1. Rh-on-Rh(111) thermal ALD with bis(ethylene)(cyclopentadienyl)rhodium dosed before (CH3)2NNH2 in each cycle, doses: 10 Pa for 2 s then 100 Pa for 10 s, with 5 s purges: a mean-field microkinetic model on rev-vdW-DF2 (worse than guessing on published processes) (remark: this model missed its lab check; the model has no sink for the precursor's carbon, so any that stays limits growth; no growth of Rh, with solid C favoured; that may be false, as this functional puts deposition too far uphill) net per-cycle Rh growth at 200 °C 0.00 atoms/nm², net per-cycle Rh growth at 300 °C 0.00 atoms/nm², net per-cycle Rh growth at 400 °C 0.015 atoms/nm²